Task: estimate the r²SCAN + SOC result for BiAgSeS [P6$_{3}$mc].
Answer: valence spin splitting 59 meV, conduction spin splitting 12 meV and conduction spin splitting coefficient α 0.49 eV Å

Q: What does r²SCAN + SOC give for KTlZnCl6 [P312]?
A: The valence spin splitting is 8 meV, the valence spin splitting coefficient α is 0.06 eV Å and the conduction spin splitting is 0.00 meV.

Task: estimate the r²SCAN + SOC result for C$_{16}$H$_{14}$CdO$_{7}$ [P$\bar{1}$].
Answer: valence spin splitting 0.00 meV, valence spin splitting coefficient α 0.00 eV Å, conduction spin splitting 0.00 meV and conduction spin splitting coefficient α 0.00 eV Å

Q: What does r²SCAN + SOC give for Mg2AsPO7 [Cm]?
A: The valence spin splitting is 0.00 meV and the conduction spin splitting is 0.00 meV.

Q: What does r²SCAN + SOC give for Rb$_{8}$IBr$_{4}$Cl$_{3}$ [R$\bar{3}$m]?
A: The valence spin splitting is 0.00 meV, the valence spin splitting coefficient α is 0.00 eV Å, the conduction spin splitting is 0.00 meV and the conduction spin splitting coefficient α is 0.00 eV Å.

Q: What does r²SCAN + SOC give for Ra2ScO3F [I4mm]?
A: The valence spin splitting is 8 meV and the conduction spin splitting is 0.00 meV.

Q: What does r²SCAN + SOC give for ZnCa$_{2}$SbAs [P2$_{1}$/m]?
A: The valence spin splitting is 0.00 meV, the valence spin splitting coefficient α is 0.00 eV Å, the conduction spin splitting is 0.00 meV and the conduction spin splitting coefficient α is 0.00 eV Å.

Q: What does r²SCAN + SOC give for C$_{32}$H$_{36}$Br$_{2}$N$_{4}$ [P$\bar{1}$]?
A: The valence spin splitting is 0.00 meV, the valence spin splitting coefficient α is 0.00 eV Å, the conduction spin splitting is 0.00 meV and the conduction spin splitting coefficient α is 0.00 eV Å.

Task: estimate the r²SCAN + SOC result for CdCoKH$_{6}$ [P312].
Answer: valence spin splitting 86 meV and conduction spin splitting 10 meV

Task: estimate the r²SCAN + SOC result for TlBSe$_{4}$ [C2/c].
Answer: valence spin splitting 0.00 meV, valence spin splitting coefficient α 0.00 eV Å, conduction spin splitting 0.00 meV and conduction spin splitting coefficient α 0.00 eV Å

Q: What does r²SCAN + SOC give for C$_{11}$H$_{14}$ClNOS [P2$_{1}$]?
A: The valence spin splitting is 0.00 meV and the conduction spin splitting is 0.00 meV.

Q: What does r²SCAN + SOC give for CaAg2F12 [P-4m2]?
A: The valence spin splitting is 0.00 meV and the conduction spin splitting is 0.00 meV.

Task: estimate the r²SCAN + SOC result for NbYO$_{4}$ [P2/c].
Answer: valence spin splitting 0.00 meV, valence spin splitting coefficient α 0.00 eV Å, conduction spin splitting 0.00 meV and conduction spin splitting coefficient α 0.00 eV Å

Q: What does r²SCAN + SOC give for PaFr$_{5}$O$_{5}$ [C2/m]?
A: The valence spin splitting is 0.00 meV, the valence spin splitting coefficient α is 0.00 eV Å, the conduction spin splitting is 0.00 meV and the conduction spin splitting coefficient α is 0.00 eV Å.

Q: What does r²SCAN + SOC give for BiLaO$_{3}$ [P2$_{1}$/m]?
A: The valence spin splitting is 0.00 meV, the valence spin splitting coefficient α is 0.00 eV Å, the conduction spin splitting is 0.00 meV and the conduction spin splitting coefficient α is 0.00 eV Å.

Q: What does r²SCAN + SOC give for RbSi$_{2}$O$_{5}$H [Pna2$_{1}$]?
A: The valence spin splitting is 1 meV and the conduction spin splitting is 0.00 meV.